Calculated properties

- Sr4Pd5Zn3 (P-6m2), neutral Zn vacancy (site 1 of 2), 36-atom cell, from the pure elements: MACE-MPA-0 (machine-learned potential) defect formation enthalpy ΔHf 0.96 eV
- MnAgZn (P4/nmm), neutral Mn-on-Zn antisite defect (MnZn), 24-atom cell, chemical potentials of the pure elements: DFT (r2SCAN) (remark: doubtful: the cells may be in different spin or electronic states, so their differences needn't come from the stated change) defect formation enthalpy ΔHf -3.25 eV
- Pb₄SnS₄Se (C2/m), neutral Sn-on-Pb antisite defect (SnPb) (next to 6 S), 30-atom cell, chemical potentials of the pure elements: TPSS (remark: doubtful: it includes the strain energy of another functional's geometry) defect formation enthalpy ΔHf 0.31 eV
- Ba2AgO6I (R-3), neutral Ag-on-I antisite, 40-atom cell, from the pure elements: SevenNet-0 (machine-learned potential) defect formation enthalpy ΔHf 4.54 eV
- Rb₄MnBr₆ (R3̄c), neutral Br monovacancy (VBr), 44-atom cell, chemical potentials of the pure elements: DFT (r2SCAN) defect formation enthalpy ΔHf 4.14 eV
- Cd4SeTe3 (Pc), neutral Cd vacancy (site 1 of 4), 32-atom cell, from the pure elements: DFT-PBEsol (remark: doubtful) defect formation enthalpy ΔHf 2.56 eV
- Mn₅FeGe₃ (P6₃/mcm), neutral Fe monovacancy (VFe), 36-atom cell, chemical potentials of the pure elements: DFT (r2SCAN) defect formation enthalpy ΔHf 0.14 eV
- Cd₇HgS₇Se (Cm), neutral Cd self-interstitial (Cdᵢ), 32-atom cell, chemical potentials of the pure elements: WC (remark: doubtful: it includes the strain energy of another functional's geometry) defect formation enthalpy ΔHf 0.83 eV
- TiCo₇ (Fm3̄m), neutral Co monovacancy (VCo) (next to 12 Co), 32-atom cell, Ti-rich growth conditions: GAM (remark: doubtful: it includes the strain energy of another functional's geometry) defect formation enthalpy ΔHf 3.00 eV
- Pd3ZnO6 (Cmmm), neutral Pd vacancy (6-fold site), 40-atom cell, from the pure elements: r2SCAN+D3(BJ) defect formation enthalpy ΔHf 5.99 eV
- MgZn6Ga2 (Immm), neutral Ga vacancy, 27-atom cell, from the pure elements: DFT (r2SCAN) defect formation enthalpy ΔHf -0.14 eV
- Ta₆NbN₇ (Amm2), neutral N self-interstitial (Nᵢ), 28-atom cell, chemical potentials of the pure elements: r2SCAN+SOC defect formation enthalpy ΔHf 5.43 eV
- Cd2Zn6S5Se3 (P3m1), neutral S-on-Se antisite (next to 4 Cd), 48-atom cell, from the pure elements: hybrid DFT (HSE06) (remark: doubtful: it includes the strain energy of another functional's geometry) defect formation enthalpy ΔHf -0.21 eV
- K2OsBr6 (Fm-3m), neutral Br vacancy, 36-atom cell, from the pure elements: DFT (r2SCAN) defect formation enthalpy ΔHf 1.78 eV
- TaNb3VN5 (Amm2), neutral Ta vacancy, 50-atom cell, from the pure elements: PET-OMat-S (machine-learned potential) defect formation enthalpy ΔHf 2.76 eV
- LaNi₄Si (Cmmm), neutral La monovacancy (VLa), 36-atom cell, chemical potentials of the pure elements: MS0 (remark: doubtful: it includes the strain energy of another functional's geometry) defect formation enthalpy ΔHf 4.40 eV
- Cd₃Ga₂HfO₈ (Cm), neutral O monovacancy (VO) (site 2 of 8), 28-atom cell, chemical potentials of the pure elements: MACE-MPA-0+D3(BJ) (machine-learned potential) defect formation enthalpy ΔHf 4.51 eV
- In₅NP₄ (I4̄), neutral In monovacancy (VIn) (next to 1 N), 30-atom cell, chemical potentials of the pure elements: hybrid DFT (HSE06) (remark: doubtful: it includes the strain energy of another functional's geometry) defect formation enthalpy ΔHf 3.69 eV
- Mg2Zn5Te7 (Imm2), neutral Te vacancy (site 4 of 4), 28-atom cell, from the pure elements: DFT-PBEsol defect formation enthalpy ΔHf 3.13 eV
- Ta₅C₂N₃ (Cm), neutral Ta monovacancy (VTa) (site 1 of 5), 30-atom cell, chemical potentials of the pure elements: vdW-DF3-opt1 (remark: doubtful: it includes the strain energy of another functional's geometry) defect formation enthalpy ΔHf 4.20 eV
- La₂AuGa₇ (P4̄m2), neutral C in an interstitial position (Cᵢ), 30-atom cell, chemical potentials of the pure elements: DFT (r2SCAN) defect formation enthalpy ΔHf 2.43 eV
- K₂PdSe₂ (Immm), neutral Se monovacancy (VSe), 35-atom cell, chemical potentials of the pure elements: PET-OMat-S (machine-learned potential) defect formation enthalpy ΔHf 2.36 eV
- Y₂Pt₂Bi (P4/mbm), neutral Y monovacancy (VY), 30-atom cell, chemical potentials of the pure elements: DFT (r2SCAN) defect formation enthalpy ΔHf 4.05 eV
- Sr₂CdO₃ (Immm), neutral O monovacancy (VO) (site 2 of 2), 30-atom cell, chemical potentials of the pure elements: r2SCAN+D4 defect formation enthalpy ΔHf 4.99 eV
- Cs2NaVF6 (R-3m), neutral F vacancy (site 1 of 2), 40-atom cell, from the pure elements: DFT (r2SCAN) (remark: doubtful: the run may have ended in a false, metastable or unconverged electronic or spin state) defect formation enthalpy ΔHf 4.74 eV
- In5Ga3Te2Se6 (P3m1), neutral In-on-Se antisite (site 5 of 6), 48-atom cell, from the pure elements: DFT (LDA) (remark: doubtful: it includes the strain energy of another functional's geometry) defect formation enthalpy ΔHf 2.15 eV
- Ba₂SrB₂O₆ (C2/m), neutral Sr-on-Ba antisite defect (SrBa), 33-atom cell, chemical potentials of the pure elements: AM05 (remark: doubtful: it includes the strain energy of another functional's geometry) defect formation enthalpy ΔHf 0.18 eV
- HfZrSnN (P6̄m2), neutral Sn-on-Zr antisite defect (SnZr), 32-atom cell, chemical potentials of the pure elements: r2SCAN+rVV10+SOC (remark: doubtful: it includes the strain energy of another functional's geometry) defect formation enthalpy ΔHf 4.13 eV
- Li₃NbO₄ (Pmn2₁), neutral Li-on-Nb antisite defect (LiNb), 32-atom cell, chemical potentials of the pure elements: r2SCAN+D3(BJ) defect formation enthalpy ΔHf 12.83 eV
- Cd2Hg2Se3Te (P1), neutral Se vacancy (site 3 of 3), 32-atom cell, from the pure elements: hybrid DFT (HSE06) (remark: doubtful: it includes the strain energy of another functional's geometry) defect formation enthalpy ΔHf 1.72 eV
- SrPdZnGa (R3m), neutral Sr monovacancy (VSr), 32-atom cell, chemical potentials of the pure elements: r2SCAN+SOC (remark: doubtful: it includes the strain energy of another functional's geometry) defect formation enthalpy ΔHf 2.68 eV
- Ag2ZnSnS2Te2 (Fmm2), neutral Ag-on-Te antisite, 32-atom cell, from the pure elements: MACE-MPA-0 (machine-learned potential) defect formation enthalpy ΔHf 1.11 eV